With PET-MAD-S 1.6 (machine-learned potential), we obtain for SnPb5Ge6Si8 (Pm) a bulk elastic modulus of 57 GPa.
With rigid-ion Morse (force field), we obtain for Mg2SnSiO6 (R3) a bulk elastic modulus of 163 GPa.
Calculations on ordered Si0.5Sn0.25Ge0.25 (P31m, no. 157) with r2SCAN yield a bulk elastic modulus of 73 GPa.
Calculations on Na4MgTe2BrCl (I4mm, no. 107) with PET-MAD-S 1.6 (machine-learned potential) yield a bulk elastic modulus of 26 GPa.